Computed values

When an O atom (neighbours Ga at 1.87 Å (which has 4 O), Zn at 1.89 Å (4 O), Zn at 1.94 Å (4 O); 2.39 Å from the defect) at interstitial H (charge 0; as H on metal; nearest metals Zn at 1.8 Å, Ga at 2.2 Å, Zn at 2.4 Å, Zn at 2.6 Å and Ga at 2.7 Å) in a-InGaZnO₄ model prepared by cooling at 3 K/ps is calculated with HSE06 on r2SCAN geometries (remark: a learned potential made the glass; this form is never the stable one in HSE06), the ¹⁷O Fermi contact term is -22.4 MHz, the ¹⁷O hyperfine principal value (smallest in magnitude) is 1.6 MHz, the ¹⁷O hyperfine principal value (intermediate in magnitude) is 2.1 MHz and the principal value of A(¹⁷O) with the largest magnitude is -70.8 MHz.